DFT results

## sodalite-type MgO
rigid-ion Morse (force field) results
relative energy E_rel (reference: P63/mmc structure): 166.1 meV/atom

## BN (space group P-6m2)
DFT (r2SCAN) results
remark: doubtful: it includes the strain energy of another functional's geometry
relative energy E_rel (reference: P63/mmc structure): -1.75 meV/atom

## Cu (space group Cmcm)
EAM (force field) results
relative energy E_rel (reference: P63/mmc structure): 134.4 meV/atom

## C (space group R-3m), initial structure: R-3m, variant 1
r2SCAN+rVV10 results
relative energy E_rel (reference: P63/mmc structure): 5.80 meV/atom

## CuSe (space group Cmcm)
MACE-MPA-0 (machine-learned potential) results
relative energy E_rel (reference: P63/mmc structure): -11.03 meV/atom

## MoP (space group P63/mmc), initial structure: NiAs type
PET-OMAD-S (machine-learned potential) results
relative energy E_rel (reference: P63/mmc structure): 43.78 meV/atom

## anticotunnite Na2S
PBE+D4 results
relative energy E_rel (reference: P63/mmc structure): -58.69 meV/atom

## Sn (space group Fm-3m)
GFN1-xTB (tight binding) results
relative energy E_rel (reference: P63/mmc structure): -1253 meV/atom